DFT results

Task: estimate the SevenNet-l3i5 (machine-learned potential) result for wurtzite CdTe (P63mc) (+3% biaxial strain in the (11-20) plane).
Answer: wavenumber of the lowest-lying optical phonon at the Brillouin zone centre (negative if imaginary) 28.39 cm-1